Simulation summary

Task: estimate the r2SCAN result for tetragonal Co1 Mn3 Ti4 (space group P4/mmm).
Answer: formation energy -0.20 eV per atom

Q: What does r2SCAN give for Mg5In5Sn2 (space group C2/m)?
A: The states at the Fermi level is 0.37 per eV per atom.

Q: What does r2SCAN give for MoMnPd4 (space group P4/mmm)?
A: The plasma frequency is 4.37 eV, the rms Fermi velocity is 5.17 ×10⁵ m/s, the resistivity times mean free path is 14.8 ×10⁻¹⁶ Ω m², the lowest plasma frequency is 2.59 eV, the highest plasma frequency is 5.03 eV and the resistivity times mean free path along best axis is 11.7 ×10⁻¹⁶ Ω m².

Task: estimate the r2SCAN + SOC result for CsSbBr6 (space group C2/m).
Answer: valence spin splitting 0.00 meV, valence spin splitting coefficient α 0.00 eV Å, conduction spin splitting 0.00 meV and conduction spin splitting coefficient α 0.00 eV Å

Q: What does r2SCAN give for tetragonal Mn2 Nd1 Si2 (space group I4/mmm)?
A: The field gradient Vzz (Mn) is -0.03 ×10²¹ V/m², the field gradient Vzz (Si) is 2.69 ×10²¹ V/m² and the field gradient's asymmetry (Si) is 0.00.

Q: What does r2SCAN give for orthorhombic La2 N3 Rh1 (space group Immm)?
A: The states at the Fermi level is 0.35 per eV per atom.

Task: estimate the HSE06 result for monoclinic B2 Se4 Sr1 (space group P21/c).
Answer: calculated band gap 3.10 eV

Q: What does r2SCAN give for orthorhombic Nb1 Ti5 (space group Cmmm)?
A: The volume is 17.7 Å³ per atom.